DFT results

Ca12As5N2 (space group C2/m) | r2SCAN+rVV10 | nitrogen electric field gradient (V_zz): -0.87 ×10²¹ V/m² | N quadrupolar asymmetry parameter η_Q: 0.57 | abs(C_Q) for N: 0.428 MHz | position of the highest-frequency peak in the nitrogen NQR spectrum: 0.381 MHz